crystal; space group; theory; lead of parallel spins over the best other order [meV per magnetic atom]
Co2NiGa3; P21/m; r2SCAN meta-GGA; 24
KBaFe₂O₆; R-3m; r2SCAN+U; -28